Calculated properties

Calculations on ordered Cd₀.₄Zn₀.₆Se₀.₄Te₀.₆ [Cm] with revPBE yield an electron effective mass m* of 0.08 m_e.